When Rb2ScF5 in C2/m is calculated with r²SCAN, the hole mass (at 11° from c) is 24 m_e and the hole mass (along b) is 29 m_e. When BaTl₃ in Cmcm is calculated with r²SCAN, the formation energy is -0.4 eV/atom. We ran r²SCAN on FeCo2 in P-3m1 and found that its elastic constant (C11) is 355 GPa, its elastic constant (C12) is 143 GPa, its elastic constant (C13) is 100 GPa, its elastic constant (C33) is 404 GPa, its elastic constant (C44) is 88.5 GPa and its elastic constant (C14) is -35.2 GPa. When CaHfRu₆B₄ in Pmmm is calculated with r²SCAN, the interband ε2 (3 eV) is 16 and the interband ε2 (5 eV) is 8.6. When the 121Sb Mössbauer effect in Mg₂SbH in P2₁/m is calculated with r²SCAN, the isomer shift against InSb (Sb) is 1.44 mm/s, the quadrupole coupling (Sb) is 0.50 mm/s, the field gradient Vzz (Sb) is -1.14 ×10²¹ V/m² and the field gradient's asymmetry (Sb) is 0.91. When MnRh2Ga3 in P4/mmm is calculated with r²SCAN, the reflectance (450 nm) is 48 %, the reflectance (550 nm) is 47 %, the reflectance (633 nm) is 52 % and the reflectance (650 nm) is 53 %. When 3R-NbSe₂ is calculated with r2SCAN+rVV10, the log moment slope with log volume is 0.80 and the hydrostatic bulk modulus is 35.1 GPa. In experiments on NbSe2 (P63/mmc), the bulk modulus is 41 GPa. When MgGaTe3 in P21/m is calculated with r2SCAN+rVV10, the interband ε2 (0.5 eV) is 4.3, the interband ε2 (0.75 eV) is 0.92, the interband ε2 (1 eV) is 0.48, the interband ε2 (1.25 eV) is 0.64, the interband ε2 (1.5 eV) is 0.89 and the interband ε2 (2 eV) is 1.2. We ran r2SCAN+U on Mn3SnO8 in P63mc and found that its shear modulus is 76.0 GPa, its Young's modulus is 194 GPa, its Poisson ratio is 0.28, its density is 5.19 g/cm³, its hydrostatic bulk modulus is 142 GPa and its universal anisotropy index is 0.29. We ran r²SCAN on ScZrIr₂Ga₄ in Amm2 and found that its calculated band gap is 0.0 eV. We ran r²SCAN on MgCoZn11 in C2/m and found that its resistivity times mean free path along worst axis is 21.1 ×10⁻¹⁶ Ω m². When LaNi₂RuGa₄ in R3̄m is calculated with r²SCAN, the unscreened plasma energy of free electrons is 4.00 eV, the least unscreened plasma energy over polarisations is 2.43 eV, the lowest plasmon is 14.25 eV, the sunlight absorbed by an opaque piece is 46 %, the daylight through a 10 nm film is 28 % and the width of hyperbolic range is 0.00 eV. We ran r2SCAN with spin–orbit coupling on K₂Ge₃Cl₈ in C2/m and found that its valence spin splitting is 0.00 meV, its valence spin splitting coefficient α is 0.00 eV Å, its conduction spin splitting is 0.00 meV and its conduction spin splitting coefficient α is 0.00 eV Å. When Sc₆Ru₅ in Immm is calculated with r²SCAN, the volume is 18 Å³/atom. We ran r2SCAN+U+rVV10 shifted to the HSE06 gap on TlMoH2Cl8 in P-1 and found that its refractive index at long wavelengths is 2.20, its electronic permittivity is 4.84, its refractive index at 589 nm is 2.62, its birefringence at long wavelengths is 0.218, its birefringence at 589 nm is 0.385 and its onset of direct absorption at 1 per μm is 1.47 eV. We ran r2SCAN shifted to the HSE06 gap on Rb2TaOF5 in I4mm and found that its onset of direct absorption at 1 per μm is 7.14 eV, its calculated onset above band gap is 0.01 eV, its onset of direct absorption at 10 per μm is 8.08 eV, its direct absorption at 589 nm is 0.00 per μm and its efficiency of an ideal solar cell 0.5 μm thick by direct absorption is 0.0 %. We ran r2SCAN with spin–orbit coupling on Rb₂Au₂ZrSe₄ in C222 and found that its valence spin splitting is 20 meV, its valence spin splitting coefficient α is 0.37 eV Å and its conduction spin splitting is 0.00 meV. When Y₃MgAl₂ in P3̄m1 is calculated with r²SCAN, the bulk modulus is 59 GPa. We ran r²SCAN on Ti₃Pd₄Sn in Pmma and found that its states at the Fermi level is 0.82 per eV per atom. When CsVH₂Br₈ in P1̄ is calculated with r2SCAN+rVV10, the mean Bader basin volume (Cs) is 36.7 Å³, the mean Bader basin volume (V) is 8.9 Å³, the mean Bader basin volume (H) is 4.5 Å³ and the mean Bader basin volume (Br) is 34.6 Å³. We ran r²SCAN on CrRh4IrGa2 in P4/mmm and found that its magnetic moment is 0.0 μB/atom. We ran r²SCAN on Sr4Cu3Mn2O4Se4 in C222 and found that its nearest neighbours (Mn–O) is 2.02 Å, its nearest neighbours (Cu–Se) is 2.49 Å and its nearest neighbours (Sr–O) is 2.63 Å. We ran r²SCAN on Ta₄Ni₂C in Fd3̄m and found that its interband ε2 (0.5 eV) is 67, its interband ε2 (0.75 eV) is 44, its interband ε2 (1 eV) is 34, its interband ε2 (1.25 eV) is 26, its interband ε2 (1.5 eV) is 23 and its interband ε2 (2 eV) is 23. We ran r²SCAN on YbHgSn in P6₃mc and found that its elastic constant (C11) is 94.0 GPa, its elastic constant (C12) is 62.1 GPa, its elastic constant (C13) is 29.9 GPa, its elastic constant (C33) is 72.7 GPa and its elastic constant (C44) is 37.0 GPa.